Ag2AuGa8 (C2/m) | DFT (r2SCAN) | mean Bader charge (Ag): -0.20 e | mean Bader charge (Au): -0.91 e | mean Bader charge (Ga): 0.16 e
La8Ru2In (C2/m) | DFT (r2SCAN) | mean Bader charge (La): 0.73 e | mean Bader charge (Ru): -2.00 e | mean Bader charge (In): -1.81 e
CuAuGa (P42/mmc) | DFT (r2SCAN) | states at Fermi level with spin-orbit coupling: 0.28 per eV per atom
Sc2Pt2Ge3 (Cmcm) | DFT (r2SCAN) | electrons per atom (filled shells, Sc 3d): 1.9 | band centre from the Fermi level (filled shells, Sc 3d): -2.32 eV | electrons per atom (filled shells, Pt 5d): 9.0 | band centre from the Fermi level (filled shells, Pt 5d): -4.28 eV | electrons per atom (filled shells, Ge 4s): 1.4 | band centre from the Fermi level (filled shells, Ge 4s): -9.88 eV